Task: estimate the optB86b-vdW result for a two-layer stack of HfS$_2$ over GaS in parallel orientation with interlayer slip from AbbA BcA to AbbA CaB (sites lettered from the bottom, anions in capitals, strained to a common lattice) (remark: not checked against measurements).
Answer: peak interlayer shear stress (out of AbbA BcA stacking) 352 MPa

Task: estimate the r2SCAN+rVV10//rev-vdW-DF2 result for the reaction NiCp(NO)* → Ni(Cp)* + NO* on Al/Ni-terminated NiAl(110) precovered with 3.0 (Cp) per nm² (1.64 nm² cell) (remark: the same calculation in rev-vdW-DF2 missed its lab check on clean surfaces' barriers; the clean surface's cell may differ in width).
Answer: transition-state energy relative to that on the clean surface, both referenced to the gas phase 0.81 eV

Task: estimate the PBEsol on HSE06 geometries result for S incorporated on the O sublattice ($\mathrm{S_{O}}$) in ordered Hf$_{0.5}$Zr$_{0.5}$O$_2$ in Pc (polar orthorhombic phase, Hf and Zr in alternate (001) planes, charge -1, spin 1/2, on the O site with 1 Hf and 2 Zr at a mean 2.11 Å, about C1 symmetry, nucleus: O with 2 Zr at 2.13 to 2.14 Å and 2 Hf at 2.15 to 2.20 Å, 2.13 Å from the atom with the most spin).
Answer: a$_{iso}$(¹⁷O) 2.13 MHz, electron–nuclear dipolar coupling constant T for ¹⁷O (A∥ = A$_{iso}$ + 2T) -4.83 MHz, ¹⁷O NQCC -1.06 MHz and spin density integrated over the atom's Voronoi cell 0.065 electrons

Task: estimate the r2SCAN (VASP) result for Ga substituting for Cd at the I2 intrinsic stacking fault on (0001) in CdSe (cadmium(II) selenide) in P6$_3$mc (charge +1) (remark: not checked against measurements; uncertain by about 0.01 eV from the potential step across the fault).
Answer: dopant segregation energy at the site closest to the fault plane, taken from the side of the polar fault with the lower dopant energy, negative values meaning segregation is favored 0.019 eV and minimum segregation energy over sites near the planar fault, for the side of the polar fault on which the defect has the lower energy, negative if bound to the fault -0.005 eV

Task: estimate the PBEsol ΔSCF on r2SCAN+rVV10 geometries result for a C atom (in a molecule with no bond to the surface; bonded to O and 2 C; one of 4 alike) of intact adsorbed Ni(acac)2 on (101) face of alpha-cristobalite SiO$_2$ carrying 4.9 hydroxyls per square nanometre as single silanols (coverage 0.61 per nm²) (remark: its lab check passed, but had no case like this; less sure, as electrons probably drifted into a level that the hole pulls down).
Answer: C 1s BE (vs. E$_{vac}$ of the adsorbate-free surface, one-point calibration to experiment) 292.45 eV

Q: What does HSE06-D3//r2SCAN+rVV10 give for PH$_3$ on GaAs(100)-(2×2) whose top layer is As dimers, each capped by one H (coverage 0.78 per nm², intact) (remark: not checked against measurements)?
A: The energy of adsorption, negative when adsorption is favorable is -0.43 eV.

Q: What does r2SCAN+rVV10 give for one He atom in La$_2$Si$_2$O$_7$ in the amorphous state (at one cell's bottleneck, in a ring of 3 La, 2 Si and 5 O atoms, centred 1.85 Å from the nearest atom of the undisturbed glass, closest contact He to O 2.20 Å, at the transition state) (remark: a learned potential made the glass)?
A: The Bader charge on He is -0.03 e, the max. atomic displ. (host atoms) is 0.35 Å and the glass strain energy is 0.17 eV.

Task: estimate the ωB97M-V/SMD//B3LYP-D4 result for the aqueous cleavage of the Si-O bond of SiF3-OSiH3 (a cluster model of SiO2) by H3PO4 (4 further explicit waters, etchant at 1 mol/L, associative path) (remark: this method missed its lab check; in ωB97M-V/SMD it lies below a neighboring minimum, so is no barrier from that side).
Answer: Gibbs free energy of TS3 (H transfer) relative to the separated reactants at 25 °C 12.9 kJ/mol

Task: estimate the r²SCAN result for the F–Ca complex ($\mathrm{F_{O}}$–$\mathrm{Ca_{Y}}$) in cubic yttrium sesquioxide (charge 0, on the Y site with 6 O at 2.28 Å) (remark: such values missed their lab check, which had only other elements).
Answer: initial-state chemical shift of the yttrium 3d binding energy for one atom 2.8 Å from the centre of the defect, referenced to the perfect lattice 0.25 eV, initial-state chemical shift of the yttrium 3d binding energy for one atom 2.9 Å from the centre of the defect, referenced to the perfect lattice 0.15 eV, initial-state chemical shift of the yttrium 3d binding energy for one atom 3.2 Å from the centre of the defect, referenced to the perfect lattice 0.27 eV and initial-state E$_B$(defective) − E$_B$(pristine) for Y 3d, averaged over 2 atoms 4.4 Å from the defect center -0.15 eV

Q: What does r2SCAN ΔSCF on r2SCAN+rVV10 geometries give for a surface O atom (bonded to Ga and In, and to Zr of the adsorbate; 0.4 Å below the adsorbate-free surface's top heavy atom) beside reacted Zr(NEtMe)4 (turned into C12H33N4Zr (with H from the slab, on Ga and O)) on amorphous InGaZnO4 with 6.9 OH per nm² (coverage 0.43 per nm²) (remark: its lab check passed, but had no case like this; one small patch, and a learned potential made the glass; the surface is metastable, as it has a lower form; other products may be lower)?
A: The O 1s BE (vs. E$_{vac}$ of the adsorbate-free surface, one-point calibration to experiment) is 534.34 eV, the O 1s binding energy shift relative to the substrate peak is -0.20 eV, the initial-state contribution to the substrate-referenced oxygen 1s binding-energy shift is -0.38 eV and the final-state component of the O 1s CLS (referenced to the substrate line) is 0.18 eV.

Q: What does r2SCAN on HSE06 geometries give for the Mg–As complex ($\mathrm{Mg_{C}}$–$\mathrm{As_{C}}$) in cubic diamond (carbon) (charge 0, spin 1/2, about C3v symmetry, nucleus: C with 3 C at 1.48 to 1.57 Å and 1 Mg at 1.82 Å, 2.48 Å from the atom with the most spin, mean of 3 alike)?
A: The spin density integrated over the atom's Voronoi cell is 0.139 electrons.

Q: What does rev-vdW-DF2 give for an ordered monolayer of the carboxylic acid C12H24O2 (R-COOH → RCOO* + ½ H2, R = undecyl) on bare Ni(111) surface (4.81 molecules per nm², 1 per cell) (remark: this kind of calculation missed its lab check; such changes were mostly too negative)?
A: The work function change upon coating is -1.46 eV.

Q: What does LAK on r2SCAN geometries give for a Ga atom (neighbours O at 1.87, 1.87 and 1.95 Å; H at 1.56 Å; nearest metal Ga at 3.03 Å; 1.56 Å from the defect) at an O vacancy holding one H (charge +1; as H on metal; the missing O was bonded to 2 Ga and 1 Zn; nearest metals Ga at 1.8 Å, Ga at 2.2 Å, Zn at 2.4 Å, Ga at 2.9 Å and Ga at 3.1 Å) in amorphous Ga-Zn oxide (Ga:Zn = 5:1) (remark: such values missed their lab check; a learned potential made the glass)?
A: The ⁷¹Ga C_Q is -22.8 MHz and the electric-field-gradient (EFG) asymmetry η is 0.65.

Task: estimate the r²SCAN result for an O atom (bonded to 2 Ga and 1 Zn; 3.35 Å from the defect) at an O vacancy (charge 0; the missing O was bonded to 1 Ga and 3 Zn; nearest metals Zn at 1.5 Å, Zn at 1.6 Å, Zn at 1.9 Å, Ga at 1.9 Å and Zn at 3.7 Å) in amorphous Ga-Zn oxide (Ga:Zn = 1:1) (remark: such values missed their lab check; a learned potential made the glass).
Answer: ¹⁷O C_Q 4.95 MHz and electric-field-gradient (EFG) asymmetry η 0.53

Q: What does optB88-vdW on rev-vdW-DF2 geometries give for an ordered monolayer of the thiol C18H38S (R-SH → RS* + ½ H2, R = octadecyl) on bare Nb(110) (5.21 molecules per nm², 2 per cell) (remark: not checked against measurements)?
A: The reaction energy per molecule relative to the uncoated surface and gas-phase molecules (negative = favorable) is -4.60 eV.

Q: What does RPBE//r2SCAN+rVV10 give for amorphous Si$_2$N$_2$O with 1.7 NH$_2$, 3.4 OH and 3.4 NH per nm², after adsorbing 6.8 HCl per nm² (1.18 nm² cell) (remark: a rebuilt layer, which a real surface needn't reach; one patch of a glass that a learned potential made; the starting surface has a lower form)?
A: The modification-induced vacuum level shift, measured against the potential deep inside the slab is 1.28 eV.

Task: estimate the r2SCAN+rVV10 result for one H2 molecule in As$_2$Se$_3$ in the amorphous state (at one cell's lowest site, centred 3.09 Å from the nearest atom of the undisturbed glass, closest contact H to Se 2.98 Å, at rest) (remark: a learned potential made the glass).
Answer: Bader charge q$_{mol}$ of the molecule -0.03 e, length of the intramolecular bond (r$_{intra}$) 0.750 Å, max. atomic displ. (host atoms) 0.32 Å and glass strain energy 0.02 eV

Q: What does r2SCAN molecular dynamics give for one impact of a neutral 50 eV Ar atom on bare TiN(100) slab (incident along the normal, aimed at a point 0.1 Å from the highest atom, which is N, on a line that passes 0.10 Å from N at the top and 0.10 Å from Ti 2.2 Å below the top, slab at 0 K, depths below the host's highest atom, negative above it) (remark: one trajectory, not a mean)?
A: The distance from the projectile to the nearest atom at 0.8 fs is 3.57 Å, the distance from the projectile to the nearest atom at 5 fs is 2.92 Å, the distance from the projectile to the nearest atom at 9.2 fs is 2.28 Å, the distance from the projectile to the nearest atom at 13.5 fs is 1.70 Å, the distance from the projectile to the nearest atom at 18.4 fs is 1.31 Å and the distance from the projectile to the nearest atom at 20.7 fs is 1.28 Å.

Task: estimate the r2SCAN+rVV10 result for a neutral N atom on Si's site in H-passivated 4H-SiC(11-20) (1.07 nm² cell) (remark: this method missed its lab check; the dopant has lost some of that site's bonds).
Answer: segregation energy from the fifth atomic layer to the top atomic layer, with that site's H gone to the gas as ½ H2 (negative if favourable) -2.96 eV

Task: estimate the ωB97M-V/SMD//B3LYP-D4 with 12 explicit outer waters result for [Sr(C$_2$H$_4$NO$_2$)(OH)(H$_2$O)$_6$] in water (dodecahedral, singlet, ligand bound by 1 carboxyl O; ligand, in any protonation state: glycinate).
Answer: total IAO charge on the outer water molecules -0.24 e

Q: What does LAK on r2SCAN geometries give for an O atom (bonded to 2 In and 2 Zn; 3.14 Å from the defect) at an O vacancy holding one H (charge +1; as H on metal; the missing O was bonded to 1 Ga and 3 Zn; nearest metals Zn at 1.8 Å, Zn at 2.0 Å, Zn at 2.3 Å, Ga at 2.9 Å and Zn at 3.4 Å) in amorphous mixed oxide of indium, gallium and zinc in the atomic proportions 2:1:3 (remark: such values missed their lab check; a learned potential made the glass)?
A: The ¹⁷O C_Q is 1.41 MHz.

Task: estimate the PBEsol on r2SCAN geometries result for Na diffusion via vacancies in Zr (zirconium) in P6$_3$/mmc (on Zr's site, paired with a vacancy of Zr) (remark: the same calculation in r2SCAN missed its lab check on differences between solutes).
Answer: activation energy of diffusion with equilibrium vacancies 2.61 eV and activation energy of diffusion at a fixed vacancy concentration 0.43 eV

Q: What does RPBE//rev-vdW-DF2 give for the decomposition of surface-bound CH$_3$CH$_2$I to surface-bound C$_2$H$_5$ and I on Mo(110) with 8.9 coadsorbed Cl atoms per nm² (1.12 nm² cell) (remark: the barrier may be too high, as the path starts above the reactants' lowest state; the saddle is mainly another motion than the bond's breaking; it binds differently on the clean surface)?
A: The transition-state energy relative to that on the clean surface, both referenced to the gas phase is 3.12 eV.

Task: estimate the rev-vdW-DF2 on r2SCAN+rVV10 geometries result for the reaction Si-O + H2S → Si-SH + H-O of one molecule with one Si-O bond in borophosphosilicate glass with a 3:2:14 molar ratio of boron to phosphorus to silicon (model composition Si$_{28}$B$_6$P$_4$O$_{75}$) (at one 1.66 Å bond picked for a low transition state, with the attacked Si bonded to 4 O, and the leaving O to 1 P and 1 Si at an angle of 123° to the bond) (remark: not checked against measurements; the glass is a bond-switching model; other bonds change too; includes a lasting rearrangement of the glass).
Answer: energy of the molecular precursor state relative to the gas-phase molecule plus the empty glass -0.20 eV

Q: What does RPBE give for F_1 on clean ZrN(100) (remark: not checked against measurements; the program warned about an electronic state)?
A: The adsorption energy relative to the free atom (negative = bound) is -5.801 eV.

Q: What does PBEsol give for Ir_6 cluster on the clean m-ZrO$_2$(-111) surface (lowest form found, unreacted with the surface) (remark: the same calculation in r2SCAN+rVV10 missed its lab check)?
A: The energy per atom relative to the bulk metal is 2.47 eV and the per-atom atomisation energy of the adsorbed cluster into gas-phase atoms, leaving the clean slab is 5.90 eV.

Task: estimate the rev-vdW-DF2 result for CHOH on acac-precovered Ru(10-15) (1.8 acac/nm²) (1.69 nm² cell, acac: acetylacetonate) (remark: this method missed its lab check on clean surfaces; the clean surface's cell may differ in width).
Answer: change in adsorption energy relative to the clean surface (positive = weaker binding) -0.05 eV

Task: estimate the r2SCAN with HSE06 band edges result for Mo on Zr's site in ZrSiO4 in I41/amd.
Answer: ZPL of the conduction-band-to-defect transition (initial charge state +1) 3.31 eV, d$_{FC}$ (electron capture, initial charge state +1) 1.45 eV, mean energy of the phonons coupled to electron capture by a center of charge +1 64 meV, lower bound on the Huang–Rhys factor S for electron capture in charge state +1 22.5, classical barrier for nonradiative electron capture in the +1 charge state 0.60 eV and 300 K emission peak width (FWHM) for capture of a CBM electron by the +1 charge state 0.78 eV

Q: What does DD-r2SCAN give for the Ga–B complex ($\mathrm{Ga_{Si}}$–$\mathrm{B_{C}}$) in 4H-carborundum (in its lowest form at each charge) (remark: the pair may not be bound; not checked against measurements)?
A: The defect relaxation volume in charge state -2 at E$_F$ = E$_{VBM}$ is 9.8 Å^3, the relaxation volume in charge state -2 with the Fermi level at the conduction band minimum is 8.8 Å^3, the change in formation energy per unit tensile biaxial strain in the (001) plane for charge state -2 with the Fermi level at the valence band maximum is -194 meV/%, the rate of change of the formation energy with uniaxial-stress tensile strain along [100], q = -2, Fermi energy at the valence band edge, lowest value over orientations is -82 meV/% and the formation energy change per unit tensile strain under [100] uniaxial stress, highest value over orientations, q = -2, E$_F$ at the valence band maximum is -75 meV/%.

Task: estimate the HISS result for the H–Al complex ($\mathrm{H_{i}}$–$\mathrm{Al_{Si}}$) in beta-trisilicon tetranitride in P6$_3$/m (net spin 0 μB at charge 0 and 1 μB at charge -1, in a metastable form at charge 0) (remark: one charge is never the lowest (negative U)).
Answer: generalized coordinate change ΔQ, charge states 0/-1 1.91 amu^½ Å and maximum atomic displacement between charge states 0 and -1 1.13 Å

Task: estimate the optB88-vdW//rev-vdW-DF2 result for the reaction HCOOH* → HCO* + OH* on Rh(211) precovered with 1.7 (MeCp) per nm² (1.78 nm² cell) (remark: the same calculation in rev-vdW-DF2 missed its lab check on clean surfaces' barriers; the layer rearranges into a lower form than its reference; the layer has a lower arrangement that the search missed).
Answer: reverse reaction barrier with respect to separately adsorbed products 1.11 eV

Task: estimate the r2SCAN+rVV10 result for Sn[N(CH3)2]4 on the clean Cu(100) surface (coverage 0.99 per nm², reacted: split into SnC6H18N3 (on Cu) and C2H6N (on Cu), 1 Sn-N bond opened) (remark: this method missed its lab check; other products may be lower).
Answer: energy change on reactive adsorption of the gas-phase molecule (negative if exothermic) -3.59 eV